First-principles data

Task: estimate the GGA-PBEsol result for In substituting for Sn (site 2 of 3) in Sn3GeO8 (P2) (1 in 6).
Answer: total spin moment per cell 1 μ_B and largest local magnetic moment (spin contribution) 0.108 μ_B

Task: estimate the GGA-PBE result for Al at the Si position (AlSi) in ZnSiO3 (R32) (12.5% Al doping) (remark: doubtful).
Answer: total spin moment per cell 0.059 μ_B and largest local magnetic moment (spin contribution) 0.005 μ_B

Q: What does GGA-PBE give for the neutral Sc vacancy (VSc) (site 2 of 2) in YSc4N5 (C2/m) (supercell size: 30 atoms) (remark: doubtful: the moment doesn't fit the electron count, so bands are partly filled on this k-mesh)?
A: The total spin moment per cell is 1.142 μ_B and the largest local magnetic moment (spin contribution) is 0.154 μ_B.

Task: estimate the PBE0 result for the neutral Mg vacancy (VMg) (site 1 of 3) in Mg5CdO6 (C2/m) (supercell size: 24 atoms).
Answer: total spin moment per cell 2 μ_B and largest local magnetic moment (spin contribution) 0.448 μ_B

Q: What does GGA-PBEsol give for the neutral Cu vacancy (VCu) in Ba2CuScO4 (P4/mmm) (supercell size: 32 atoms)?
A: The total spin moment per cell is 0.998 μ_B and the largest local magnetic moment (spin contribution) is 0.189 μ_B.

Task: estimate the GGA-PBEsol result for Hg at the Al position (HgAl) (site 1 of 2) in Sc3GaAl2N6 (P1) (1 out of 4) (remark: doubtful: the moment doesn't fit the electron count, so bands are partly filled on this k-mesh).
Answer: total spin moment per cell 0.875 μ_B and largest local magnetic moment (spin contribution) 0.238 μ_B

Q: What does GGA-PBE give for Sn at the In position (SnIn) (4-fold site) in In2CS (P3m1) (ε_biaxial = +1%, strain plane (0001) in the ordered-cell basis, Sn doping level 25%) (remark: doubtful)?
A: The total spin moment per cell is 0.338 μ_B and the largest local magnetic moment (spin contribution) is 0.082 μ_B.

Task: estimate the GGA-PBEsol result for the neutral Zr vacancy (VZr) (6-fold site) in Zr3Sn3N8 (R-3m) (supercell size: 28 atoms).
Answer: total spin moment per cell 3.981 μ_B and largest local magnetic moment (spin contribution) 0.310 μ_B

Q: What does r²SCAN give for a neutral vacancy (VSi) in diamond cubic Si (Fd-3m) (supercell size: 32 atoms)?
A: The total spin moment per cell is 2 μ_B and the largest local magnetic moment (spin contribution) is 0.139 μ_B.

Q: What does r2SCAN+rVV10 give for a neutral Ga vacancy in a sheet of GaS (36-atom cell) (remark: doubtful)?
A: The total spin moment per cell is 1 μ_B.

Q: What does LDA give for Te at the I position (TeI) in SbSI (Pnma) (1 out of 8) (remark: doubtful: the moment doesn't fit the electron count, so bands are partly filled on this k-mesh)?
A: The total spin moment per cell is 0.873 μ_B and the largest local magnetic moment (spin contribution) is 0.216 μ_B.

Q: What does GGA-PBE give for C substituting for N (next to 3 V) in Sb3V3N8 (R3) (1 in 16)?
A: The total spin moment per cell is 0.997 μ_B and the largest local magnetic moment (spin contribution) is 0.245 μ_B.